{"compound": "BiCuH4", "space_group": "Cmmm", "system": "pressure: 4 GPa", "method": "rev-vdW-DF2", "volume [Å³/atom]": 10.6}
{"compound": "Bi3Eu", "space_group": "P4/mmm", "system": "(001) in-plane biaxial strain of +0.75%", "method": "r2SCAN", "volume [Å³/atom]": 31.3}
{"compound": "AlAs2B3N2", "space_group": "R3m", "method": "MACE-MPA-0 (machine-learned potential)", "volume [Å³/atom]": 11.2}
{"compound": "Lu", "space_group": "Fm-3m", "method": "PBE", "elastic constant C44 [GPa]": 32.14}